[DFT-r2SCAN] Ti, (0001) film, about 12 Å thick, with Cu for the outermost Ti: work function = 3.56 eV
[DFT (LDA)] ordered In2Sn0.5Ge0.5SiO7 (Cm, No. 8) (remark: doubtful): hole eff. mass (directional harmonic avg.) = 2.485 m_0
[DFT-r2SCAN] hafnium oxide(101) (P42/nmc, No. 137), 11.9 Å film: surface formation energy = 1.34 J/m^2
[DFT-r2SCAN] K4ZnP2 (R-3m, No. 166), neutral Zn-on-P antisite, 28-atom cell: computed maximum bandgap in the neighbourhood of the Fermi energy = 0.517 eV, computed E_gap (HOMO-LUMO) = 0.000 eV
[DFT-PBEsol] BaPCl (Cc, No. 9), Cl-site S, under -3% of biaxial strain in the (001) plane (on the ordered crystal's own axes), 12.5% S (remark: doubtful): total magnetic moment per cell = 1 μ_B
[PBE+rVV10L+U] titanium monoxide (P-62m, No. 189) (remark: doubtful): electronic DOS in a window of about ±0.2 eV centered on the Fermi energy = 0.100 states/eV per atom
[DFT-r2SCAN] HfSiC2 (R3m, No. 160), neutral interstitial H atom, 28-atom cell: max. displacement of host atoms = 0.142 Å
[WC] tetragonal zirconia(100), 5.4 Å film: electron affinity χ = 2.24 eV; vs observed: ZrO2 (phase not stated): electron affinity 2.07 eV
[DFT-PBE] Nb2AsP (Imm2), neutral As vacancy, 36-atom cell: electronic DOS in a window of about ±0.4 eV centered on the Fermi energy = 0.408 states/eV per atom
[DFT-PBE] ordered GeS0.5Se0.5, 2D sheet: valence band maximum below the vacuum level = 4.75 eV
[revPBE] PtIrSi2(100) (Pmn21, No. 31), 7.1 Å film: computed energy gap = 0.00 eV
[DFT-PBEsol] RuRh3Al4 (Im-3m, No. 229): electronic DOS in a window of about ±0.4 eV centered on the Fermi energy = 0.191 states/eV per atom, G_VRH = 122.6 GPa, aggregate Young's modulus Y (VRH) = 309.4 GPa, maximum phonon frequency at Γ (simulation cell) = 354.0 cm⁻¹, RhAl–RuAl mixing energy (Pm-3m endmembers as reference) = -50.73 meV atom⁻¹, νH = 0.261
[DFT-r2SCAN] GeSn3O8 (Immm), P substituting for O (site 3 of 3), 1 in 16: total magnetic moment per cell = 1 μ_B, maximum local spin moment = 0.402 μ_B
[PET-MAD-S 1.6 (machine-learned potential)] rhenium ditelluride(110) (Pa-3, No. 205), 9.2 Å film: surface formation energy = 1.04 J/m^2
[vdW-DF-cx] Mg2Mn3AlSe8 (R-3m, No. 166), Mg-site Ga, 1 in 4: electronic DOS in a window of about ±0.4 eV centered on the Fermi energy = 0.392 states/eV per atom, near-EF spin polarization = 50.87 %, total magnetic moment per cell = 24.55 μ_B, maximum local spin moment = 3.993 μ_B
[DFT-r2SCAN] FeSi-type osmium monosilicide(001), 9.6 Å film: surface formation energy = 2.92 J/m^2
[DFT-PBEsol] Pb3STe2 (I4/mmm, No. 139): C33 = 127.0 GPa, C44 = 14.58 GPa, νH = 0.260, longitudinal sound speed in the polycrystalline material = 3.211 km s⁻¹, S-wave velocity of the polycrystalline material = 1.828 km s⁻¹, Debye temperature from elastic constants = 192.6 K
[PBE+D3(BJ)] SnZnSeTe (R3m, No. 160): a-axis lattice constant = 4.185 Å, cell length c = 23.61 Å
[PBE+D3(BJ)] ordered In0.5Ga0.5S0.75Te0.25 (Cm, No. 8), 2D sheet, 1 layer: valence band maximum below the vacuum level = 5.41 eV
[DFT-PBEsol] wurtzite gallium arsenide(11-20) (P63mc, No. 186), 6.0 Å film: surface formation energy = 0.65 J/m^2; vs observed: GaAs (F-43m): surface energy 0.76 J/m² ((110) face, fracture surface energy)
[DFT-HSE06] Mg3Al2N4 (C2/c): computed maximum bandgap in the neighbourhood of the Fermi energy = 3.909 eV, computed E_gap (HOMO-LUMO) = 3.909 eV
[DFT-PBEsol] AlGa2N3 (Cmc21, No. 36): bulk modulus = 193 GPa
[PET-OMAD-S (machine-learned potential)] MnP-type PdGe (Pnma), (001) surface, 12.7 Å film: surface formation energy = 1.31 J/m^2
[r2SCAN+D4] MgCd2Te3(11-20) (P3m1, No. 156), 7.0 Å film (remark: doubtful: it includes the strain energy of another functional's geometry): surface formation energy = 0.39 J/m^2